Computed values

formula & functional & remark & single-path rate of place exchange between adatom and surface atom at 25 °C [s⁻¹] & single-path rate of place exchange between adatom and surface atom at 100 °C [s⁻¹] & single-path rate of place exchange between adatom and surface atom at 250 °C [s⁻¹] \\
\hline
a single Hf adatom on Al(100) & transition-state theory on RPBE with r²SCAN+rVV10's prefactor & the same calculation in r2SCAN+rVV10 missed its lab check on barriers; the prefactor is assumed, and may be tenfold off & 8.6e+09 & 2.7e+10 & 9.9e+10 \\